Calculated properties

- Ba3SnN in Pm-3m, Bi substituting for Sn, 1 in 8: DFT-PBEsol density of states within about 0.4 eV of the Fermi level 1.032 states/eV per atom
- tetragonal SrAuF4 (strontium gold fluoride) in I4/mcm, neutral Au self-interstitial, 24-atom supercell: vdW-DF3-opt1 density of states within about 0.4 eV of the Fermi level 0.285 states/eV per atom
- LaIrCoSi2 in I-4m2, Zn substituting for Co, 1 in 5: DFT (LDA) density of states within about 0.4 eV of the Fermi level 0.615 states/eV per atom
- orthorhombic WRuCuNi intermetallic in Pmmm: HSEsol density of states within about 0.4 eV of the Fermi level 0.492 states/eV per atom, shear modulus (Hill average) 96.39 GPa, Young's modulus (Hill average) 259.7 GPa, Poisson's ratio (Hill average) 0.347, longitudinal speed of sound in a polycrystal 5.504 km/s, transverse speed of sound in a polycrystal 2.665 km/s
- Si4CGe3 in Pmm2, P substituting for Si (site 8 of 8), 6.25% P: MVS density of states within about 0.4 eV of the Fermi level 0.107 states/eV per atom
- orthorhombic CuInHfO4 (copper indium hafnium oxide) in Pmc21, La incorporated on the Hf sublattice, 1/4 substitution: DFT-PBEsol density of states within about 0.4 eV of the Fermi level 0.185 states/eV per atom
- FeB-type hafnium monosilicide: DFT-PBEsol density of states within about 0.4 eV of the Fermi level 0.276 states/eV per atom
- trigonal NbMoSi2C4 in P3m1, Al incorporated on the Mo sublattice, 1/4 substitution: MS-PBEl density of states within about 0.4 eV of the Fermi level 0.402 states/eV per atom
- tetragonal ScRhPt2 intermetallic in P4/mmm: DFT-PBEsol density of states within about 0.4 eV of the Fermi level 0.779 states/eV per atom
- triclinic Au2Cu13 intermetallic in P-1, Cd incorporated on the Au sublattice, 1/4 substitution: r2SCAN-L density of states within about 0.4 eV of the Fermi level 0.296 states/eV per atom
- orthorhombic TaNbFe2B2 (tantalum niobium iron boride) in Amm2, neutral B monovacancy (site 1 of 2), 30-atom supercell: v2-sregTM density of states within about 0.4 eV of the Fermi level 0.482 states/eV per atom, spin polarisation near the Fermi level -9.69 %, net spin moment of the cell 19.46 μB, largest spin moment on one atom 2.300 μB
- monoclinic Nb3ReSe8 (niobium rhenium selenide) in Cm: mBEEF density of states within about 0.4 eV of the Fermi level 0.421 states/eV per atom, largest spin moment on one atom 0.000 μB